DFT results

At the PBEsol+DMFT level, RuWCo2 (Pmm2) (1 + 1 superlattice) shows a largest lasting moment of a d shell in the paramagnet of 0.294 μB, a largest instantaneous moment of a d shell of 1.531 μB and a mass enhancement of the quasiparticles of 1.403.
According to PBEsol+DMFT, cobalt monosilicide (Pnma) has a largest lasting moment of a d shell in the paramagnet of 0.182 μB, a largest instantaneous moment of a d shell of 1.337 μB and a mass enhancement of the quasiparticles of 1.427.
At the PBEsol+DMFT level, LaRh2Si2N (I4/mmm) shows a largest lasting moment of a d shell in the paramagnet of 0.050 μB, a largest instantaneous moment of a d shell of 1.158 μB and a mass enhancement of the quasiparticles of 1.033.
According to PBEsol+DMFT, Ir4Co3Ni3 (P4/mmm) (1 + 1 superlattice) has a largest lasting moment of a d shell in the paramagnet of 0.697 μB, a largest instantaneous moment of a d shell of 1.622 μB and a mass enhancement of the quasiparticles of 1.630.
According to PBEsol+DMFT, Zr4RhFe (I422) has a largest lasting moment of a d shell in the paramagnet of 0.296 μB, a largest instantaneous moment of a d shell of 1.796 μB and a mass enhancement of the quasiparticles of 1.111.
At the PBEsol+DMFT level, TaVMo2Mn2Ge2 (P-4m2) (2 + 2 superlattice) shows a largest lasting moment of a d shell in the paramagnet of 1.306 μB, a largest instantaneous moment of a d shell of 2.355 μB and a mass enhancement of the quasiparticles of 2.052.
According to PBEsol+DMFT, 1T-niobium(IV) sulfide (P-3m1) has a largest lasting moment of a d shell in the paramagnet of 0.157 μB, a largest instantaneous moment of a d shell of 1.674 μB and a mass enhancement of the quasiparticles of 1.115.
At the PBEsol+DMFT level, ScTiGe (P4/nmm) shows a largest lasting moment of a d shell in the paramagnet of 0.299 μB, a largest instantaneous moment of a d shell of 1.662 μB and a mass enhancement of the quasiparticles of 1.220.
According to PBEsol+DMFT, Ir2CoNi (I-4m2) has a largest lasting moment of a d shell in the paramagnet of 0.388 μB, a largest instantaneous moment of a d shell of 1.536 μB and a mass enhancement of the quasiparticles of 1.409.
According to PBEsol+DMFT, MnPd2Si (Cmcm) has a largest lasting moment of a d shell in the paramagnet of 3.747 μB and a largest instantaneous moment of a d shell of 3.850 μB.
According to PBEsol+DMFT, ZrRu2SiGe (P4/mmm) (1 + 1 superlattice) has a largest lasting moment of a d shell in the paramagnet of 0.045 μB, a largest instantaneous moment of a d shell of 1.432 μB and a mass enhancement of the quasiparticles of 1.075.
According to PBEsol+DMFT, Mn6CoNi (P-6m2) (1 + 1 superlattice) has a largest lasting moment of a d shell in the paramagnet of 0.611 μB, a largest instantaneous moment of a d shell of 2.137 μB and a mass enhancement of the quasiparticles of 1.609.